DFT results

crystal; space group; system; method; remark; e²qQ/h for ¹⁷O [MHz]
monoclinic ZrO2; P21/c; Mo_Zr, charge -1, spin 3/2, about C1 symmetry, nucleus: O with 2 Zr at 2.04 to 2.08 Å and 1 Mo at 2.06 Å, 2.06 Å from the atom with the most spin; PBEsol on HSE06 geometries; the sign means little, as η is near 1; -1.48